First-principles data

crystal	system	functional	remark	initial-state O 1s binding energy relative to the average for oxygen in the defect-free film [eV]	initial-state O 1s core-level binding energy shift relative to the same atom in the defect-free structure [eV]
amorphous InGaZnO4 (cooled at 270 K/ps)	O atom (bonded to 2 In, 1 Ga and 1 Zn; 3.94 Å from the defect) at interstitial H (charge -1; as a hydroxyl; nearest metals Zn at 2.5 Å, In at 2.7 Å, Ga at 2.9 Å, In at 3.0 Å and In at 3.0 Å)	DFT (r2SCAN)	not checked against measurements; a learned potential made the glass; it may ionize in a larger cell; metals trap two of the electrons, and in HSE06 such forms are almost never as stable as charge +1; without the cell's charged background, about 0.2 eV higher per unit of positive charge; with the core hole its sign may differ	0.00	-0.20